compound; space group; case; method; remark; result
gas-phase dissociative ionization e⁻ + Si(iPr)3 → Si(iPr)2 + iPr⁺ + 2 e⁻; -; -; PBE0-D3(BJ)//ωB97X-D3(BJ); not checked against measurements; thermochemical onset at 0 K 9.77 eV
gaseous Ta(NH2)4; -; name: tetraamidotantalum; ωB97M-V without VV10//ωB97X-D3(BJ); -; dipole moment 0.00 D
amorphous In-Ga-Zn oxide (In:Ga:Zn = 4:1:1); -; "Zn atom (neighbours O at 2.03, 2.06, 2.11 and 2.12 Å; H at 1.77 Å; nearest metal In at 2.99 Å; 1.77 Å from the defect) at interstitial H (charge -1; as H on metal; nearest metals Zn at 1.8 Å, In at 1.8 Å, In at 2.8 Å, Ga at 2.9 Å and In at 3.0 Å)"; r2SCAN; "such values missed their lab check; a learned potential made the glass; usually not the lowest form at this charge"; "⁶⁷Zn quadrupolar coupling constant C_Q 17.9 MHz; asymmetry parameter η of the electric field gradient tensor 0.48"
gaseous Sn(OH)4; -; name: tetrahydroxotin; B2GP-PLYP-D3(BJ)//ωB97X-D3(BJ); not checked against measurements; "vertical IP 11.55 eV; ionization energy (adiabatic) 10.69 eV; EA_vert 0.29 eV; EA_adiab 1.03 eV; anion vertical detachment energy 2.70 eV"
gaseous SeOF; -; name: fluorooxoselenium; ωB97M-V without VV10//ωB97X-D3(BJ); -; dipole moment 2.73 D
a stack of amorphous HfO2 on monolayer WSe2; -; interface 2; HSE06+D3(BJ); "one small model of the interface; this method missed its lab check"; "valence band offset (VBM of monolayer WSe2 less that of amorphous HfO2) 2.28 eV; conduction band offset (CBM of amorphous HfO2 less that of monolayer WSe2) 1.52 eV"
a-Si3N4 with 4.3 NH2/nm² and 4.3 NH/nm²; -; full inhibitor layer of hexanethiol (bound by HexSH → C6H13S* + H*, opening a bond of the surface), 2.6 molecules per nm² in a 1.16 nm² surface cell; r2SCAN+rVV10; "this method missed its lab check on layers' densities and losses; one patch of a glass that a learned potential made; sensitive to the site; the slab has a lower form; this layer may not form"; "average reaction energy per molecule -1.15 eV; reaction energy for returning the most weakly bound molecule to the layer -0.67 eV"
amorphous SiO2 surface with an OH density of 4.1 nm⁻²; -; "TaCl5 adsorbed on a full inhibitor layer of (dimethylamino)trimethylsilane (bound by SiMe3(NMe2) + H* → SiC3H9* + C2H7N; 2.8 per nm²), less one molecule per cell,, A = 1.45 nm² per cell"; HSE06-D3(BJ)//r2SCAN+rVV10; "not checked against measurements; one patch of a glass that a learned potential made; the slab has a lower form"; molecular adsorption energy, E(surface + molecule) − E(surface) − E(molecule) -0.94 eV
an isolated pair of neutral H and I atoms; -; lowest electronic state found, spin-unrestricted; scalar-relativistic r2SCAN; -; "twice the total spin projection (2S_z) at 1.2 Å 0.00; twice the total spin projection (2S_z) at 1.3 Å 0.00"
L12 Al3Zr(111) with 16.4 O atoms per nm², deposited at random and annealed; -; average of 2 samples, 116 Å² surface supercell; r2SCAN; -; "mean Al-O bond length between added atoms and substrate 1.80 Å; mean Zr-O bond length between added atoms and substrate 2.13 Å"
[Cu(C7H3NO4)(H2O)]- in aqueous media; -; "distorted T-shaped, singlet, ligand bound by 1 carboxyl O and 1 ring N; ligand, in any protonation state: dipicolinate"; ωB97M-V/SMD//B3LYP-D4 with no outer waters; -; "highest occupied molecular orbital (HOMO) energy -8.206 eV; orbital energy of the possibly diffuse LUMO 0.431 eV; solvation energy from a continuum solvent model -261.7 kJ/mol; electric dipole moment with respect to the center of mass 1.70 D"
GaF2(NH2) → GaF(NH2) + F (gas phase); -; -; PBE0-D3(BJ)//ωB97X-D3(BJ); not checked against measurements; bond cleavage energy at 0 K 5.24 eV
Ne–Y pair (neutral atoms, isolated); -; lowest-energy electronic solution found, vs. two non-interacting atoms; scalar-relativistic PBE0; not checked against measurements; "interaction energy ΔE_int at 1.1 Å 45.48 eV; interaction energy ΔE_int at 1.2 Å 30.78 eV; interaction energy ΔE_int at 1.3 Å 20.70 eV; interaction energy ΔE_int at 1.4 Å 13.78 eV; interaction energy ΔE_int at 1.5 Å 9.097 eV; interaction energy ΔE_int at 1.6 Å 5.985 eV"
alpha-Al2O3; R-3c; C on Al's site next to N on O's site, charge -1, spin 1/2, about C1 symmetry, nucleus: Al with 6 O at 1.75 to 2.13 Å, 3.12 Å from the atom with the most spin; HSE06; this charge is never the stable one; "Voronoi atomic spin population ρ 0.008 electrons; PAW-sphere s spin population of the atom 0.002 electrons; p-orbital spin population in the atom's PAW sphere 0.002 electrons; d-orbital spin population in the atom's PAW sphere 0.001 electrons"
decomposition of surface-bound cyclo[CH(SiCl2)CHCHCHCH] to surface cyclopentadienyl and surface SiCl2 on NiSi(111) terminated by both Ni and Si; -; -; optB88-vdW//rev-vdW-DF2; not checked against measurements; reaction energy with each species adsorbed separately -0.30 eV
the reaction IrCl(CO)3* + BH2* → Ir(CO)3* + BH2Cl* on Ir(111); -; -; optB88-vdW//rev-vdW-DF2; "the same calculation in rev-vdW-DF2 missed its lab check; only an estimate, as no saddle converged; further bonds break past the saddle"; ΔE‡ from the separately adsorbed reactants 0.51 eV